Calculated properties

Calculations on a neutral Si-on-Ge antisite (site 8 of 9) in SnGe$_9$Si$_2$ (Cm, #8) (36-atom cell, from the pure elements) with SevenNet-0 (machine-learned potential) yield a defect formation energy of 0.0 eV.
With WC, we obtain for a substitutional Fe impurity at the Zn site in Ba$_2$ZnO$_3$ (C2/c, #15) (1 in 4) (remark: doubtful: it includes the strain energy of another functional's geometry) a ΔE$_{sub}$ of 1.1 eV.
Calculations on Al8C2S5O3 (P1) with AM05 (remark: doubtful: it includes the strain energy of another functional's geometry) yield an alloy formation enthalpy from the Cmc21 parent compounds Al$_4$CO$_4$ and Al$_4$CS$_4$ of 60.83 meV per atom.
Calculations on a substitutional Nb impurity at the Ti site (6-fold site) in Ti$_2$Co (Fd$\bar{3}$m, #227) (1 in 16) with DFT-PBEsol yield a density of states within about 0.4 eV of the Fermi energy of 1.248 states/eV per atom.